r2SCAN on HSE06 geometries predicts that a C–Cr defect pair (C_{Si}–Cr_{i}) in diamond cubic Si (charge 0, spin 2, about Cs symmetry, nucleus: Si with 1 C at 1.94 Å, 3 Si at 2.33 to 2.48 Å and 1 Cr at 2.56 Å, 2.56 Å from the atom with the most spin, mean of 2 alike) has a net unpaired spin inside the atomic Voronoi polyhedron of 0.042 electrons.
DFT-HSE06 gives a W-on-Si substitution (WSi) in 4H-SiC in No. 186 (4H polytype, charge -1, spin 3/2, on the hexagonal site of Si, about C3v symmetry, nucleus: Si with 4 C at 1.85 to 1.90 Å, 3.13 Å from the atom with the most spin, mean of 3 alike) a net unpaired spin inside the atomic Voronoi polyhedron of 0.035 electrons, a PAW-sphere s spin population of the atom of 0.003 electrons, a p-projected spin magnetization within the atom's PAW sphere of 0.008 electrons and an integrated d spin density inside the atomic PAW sphere of 0.006 electrons.
PBEsol on HSE06 geometries predicts that Mg on Si's site next to N on O's site in α-quartz SiO2 in P3221 (charge 0, spin 1/2, about C1 symmetry, nucleus: Si with 4 O at 1.60 to 1.71 Å, 2.87 Å from the atom with the most spin) has a net unpaired spin inside the atomic Voronoi polyhedron of 0.009 electrons.